First-principles data

1. amorphous SiO2 with 4.1 OH per 100 Å² of surface, reaction OH* + Si(nBu)(OH)3 → C4H11O3Si* + H2O (Si(nBu)(OH)3 = butyltrihydroxysilane), in-plane cell area 1.45 nm²: r2SCAN+rVV10 (remark: this method missed its lab check on barriers; one patch of a glass that a learned potential made; the adsorbed and transition states count from slightly different forms of the surface; the reference surface relaxed to a lower form; the slab has a lower form) Ea from the adsorbed state 1.33 eV
2. dimer-reconstructed Si(100)-(2×1) surface with each dimer atom capped by one H, etch step (*Si)2(*SiH)SiH + Cl2(g) → (*Si)2SiHCl + *SiHCl (Cl2 breaking the Si-Si dimer bond), 1.18 nm² slab cell: RPBE//r2SCAN+rVV10 (remark: r2SCAN+rVV10 missed its lab check on barriers; a lower path may exist) intrinsic activation energy (relative to the adsorbed reactant) 0.35 eV, energy of the transition state relative to the isolated reactants 0.50 eV, reverse activation barrier, Ea,rev 3.10 eV, highest overall barrier between any state and a later state on the energy profile 0.50 eV
3. amorphous Si3N4 with surface densities of 4.3 NH2 and 4.3 NH per nm², reaction C5H7O2* + H2 → Hacac + H* at a full inhibitor layer of acetylacetone (enol) (bound by Hacac + NH2* → C5H7O2* + NH3; 3.4 per nm²), in-plane cell area 1.16 nm²: ωB97M-V//r2SCAN+rVV10 (remark: r2SCAN+rVV10 missed its lab check on layers' densities and losses; a higher saddle may lie on the way; its edge-sharing tetrahedra may be unusually reactive; one patch of a glass that a learned potential made; the slab has a lower form) Ea from the adsorbed state 2.31 eV, apparent barrier (transition state vs. separated reactants) 2.22 eV